{"compound": "Ba2RhSb", "space_group": "Amm2, orthorhombic", "method": "r²SCAN+rVV10", "absorption of a small sphere in water (400 to 700 nm) [μm²/μm³]": 20, "absorption of a small sphere in water (700 to 1350 nm) [μm²/μm³]": 3.4}
{"compound": "MgV3Ru4", "space_group": "P4/mmm, tetragonal", "method": "r2SCAN", "absorption of a small sphere in water (400 to 700 nm) [μm²/μm³]": 6.8, "absorption of a small sphere in water (700 to 1350 nm) [μm²/μm³]": 2.5}
{"compound": "Hf3Mn2In3", "space_group": "P-62m, hexagonal", "method": "r2SCAN", "absorption of a small sphere in water (400 to 700 nm) [μm²/μm³]": 15, "absorption of a small sphere in water (700 to 1350 nm) [μm²/μm³]": 4.4}
{"compound": "Mg5Pt4Ag", "space_group": "P4/mmm", "method": "r2SCAN", "absorption of a small sphere in water (400 to 700 nm) [μm²/μm³]": 20, "absorption of a small sphere in water (700 to 1350 nm) [μm²/μm³]": 3.8}
{"compound": "Ba2Mg4AgSn3", "space_group": "P-4m2, tetragonal", "method": "r2SCAN", "absorption of a small sphere in water (400 to 700 nm) [μm²/μm³]": 13, "absorption of a small sphere in water (700 to 1350 nm) [μm²/μm³]": 6.1}
{"compound": "SrCaCuGeSi2", "space_group": "Fmmm", "method": "r2SCAN", "absorption of a small sphere in water (400 to 700 nm) [μm²/μm³]": 10, "absorption of a small sphere in water (700 to 1350 nm) [μm²/μm³]": 5.8}
{"compound": "CaAu3Al7", "space_group": "R-3c, rhombohedral", "method": "r2SCAN", "absorption of a small sphere in water (400 to 700 nm) [μm²/μm³]": 11, "absorption of a small sphere in water (700 to 1350 nm) [μm²/μm³]": 4.9}
{"compound": "PdAsSe", "space_group": "P2_1/c, monoclinic", "method": "r2SCAN", "absorption of a small sphere in water (400 to 700 nm) [μm²/μm³]": 14, "absorption of a small sphere in water (700 to 1350 nm) [μm²/μm³]": 7.1}
{"compound": "La2Ir4CuGa3", "space_group": "P-4m2, tetragonal", "method": "r2SCAN", "absorption of a small sphere in water (400 to 700 nm) [μm²/μm³]": 14, "absorption of a small sphere in water (700 to 1350 nm) [μm²/μm³]": 4.7}
{"compound": "TaCu2Zn", "space_group": "P4mm, tetragonal", "method": "r2SCAN", "absorption of a small sphere in water (400 to 700 nm) [μm²/μm³]": 19, "absorption of a small sphere in water (700 to 1350 nm) [μm²/μm³]": 4.7}
{"compound": "Nb3C2", "space_group": "R-3c, rhombohedral", "method": "r2SCAN", "absorption of a small sphere in water (400 to 700 nm) [μm²/μm³]": 13, "absorption of a small sphere in water (700 to 1350 nm) [μm²/μm³]": 4.1}
{"compound": "Sc4In2CN", "space_group": "P-3m1, trigonal", "method": "r2SCAN", "absorption of a small sphere in water (400 to 700 nm) [μm²/μm³]": 21, "absorption of a small sphere in water (700 to 1350 nm) [μm²/μm³]": 6.1}
{"compound": "Ti2CrIr", "space_group": "P4/mmm, tetragonal", "method": "r2SCAN", "absorption of a small sphere in water (400 to 700 nm) [μm²/μm³]": 9.0, "absorption of a small sphere in water (700 to 1350 nm) [μm²/μm³]": 3.4}
{"compound": "Ca2PdCu3Ge4", "space_group": "P-4m2, tetragonal", "method": "r2SCAN", "absorption of a small sphere in water (400 to 700 nm) [μm²/μm³]": 30, "absorption of a small sphere in water (700 to 1350 nm) [μm²/μm³]": 4.0}
{"compound": "Ti3TaFe2", "space_group": "P4/mmm", "method": "r2SCAN", "absorption of a small sphere in water (400 to 700 nm) [μm²/μm³]": 10, "absorption of a small sphere in water (700 to 1350 nm) [μm²/μm³]": 4.3}
{"compound": "Ba2AgSn", "space_group": "P2_1/m, monoclinic", "method": "r2SCAN", "absorption of a small sphere in water (400 to 700 nm) [μm²/μm³]": 24, "absorption of a small sphere in water (700 to 1350 nm) [μm²/μm³]": 7.2}
{"compound": "ErZnIn", "space_group": "P6_3/mmc, hexagonal", "method": "r2SCAN", "absorption of a small sphere in water (400 to 700 nm) [μm²/μm³]": 17, "absorption of a small sphere in water (700 to 1350 nm) [μm²/μm³]": 6.5}
{"compound": "LaMg5Ge2", "space_group": "Immm", "method": "r2SCAN", "absorption of a small sphere in water (400 to 700 nm) [μm²/μm³]": 14, "absorption of a small sphere in water (700 to 1350 nm) [μm²/μm³]": 4.5}
{"compound": "WCo3Ni4", "space_group": "I4/mmm, tetragonal", "method": "r2SCAN", "absorption of a small sphere in water (400 to 700 nm) [μm²/μm³]": 8.4, "absorption of a small sphere in water (700 to 1350 nm) [μm²/μm³]": 2.4}
{"compound": "AcH2", "space_group": "Fm-3m, cubic", "method": "r2SCAN", "absorption of a small sphere in water (400 to 700 nm) [μm²/μm³]": 27, "absorption of a small sphere in water (700 to 1350 nm) [μm²/μm³]": 22}
{"compound": "Ti4CrIr3", "space_group": "P4/mmm, tetragonal", "method": "r2SCAN", "absorption of a small sphere in water (400 to 700 nm) [μm²/μm³]": 9.8, "absorption of a small sphere in water (700 to 1350 nm) [μm²/μm³]": 4.6}
{"compound": "TiRuPtZn", "space_group": "F-43m, cubic", "method": "r2SCAN", "absorption of a small sphere in water (400 to 700 nm) [μm²/μm³]": 7.8, "absorption of a small sphere in water (700 to 1350 nm) [μm²/μm³]": 3.4}
{"compound": "Y3Mg2AgAu2In", "space_group": "Amm2, orthorhombic", "method": "r2SCAN", "absorption of a small sphere in water (400 to 700 nm) [μm²/μm³]": 21, "absorption of a small sphere in water (700 to 1350 nm) [μm²/μm³]": 5.4}
{"compound": "Mg2Zn3Ga2", "space_group": "C2/m, monoclinic", "method": "r2SCAN", "absorption of a small sphere in water (400 to 700 nm) [μm²/μm³]": 6.8, "absorption of a small sphere in water (700 to 1350 nm) [μm²/μm³]": 3.0}